Simulation summary

[r2SCAN+rVV10] K2Ag2SnSe4 [P2/c], neutral missing Se atom, Se-rich conditions: formation energy = 1.4 eV
[DFT (r2SCAN)] HoNbB4 [P6/mmm], (0001) face (remark: on (0001), next to Ho): barrier to splitting adsorbed NH3 in r2SCAN = 0.69 eV, energy of NH3's fragments side by side in r2SCAN = -3.16 eV, transition-state energy for splitting NH3 in r2SCAN = -0.402 eV
[a hydrogen-like model (on r2SCAN's band mass)] Ag2CdSnTe4 [I-42m], Cu at an interstitial site (remark: a hydrogen-like estimate): defect's donor level, below the conduction-band bottom = 0.01 eV, defect's deepest level, from the nearer band edge = 0.01 eV
[DFT (r2SCAN)] Cu16Fe8GeSi7Se32 [C2]: formation energy = -0.4 eV per atom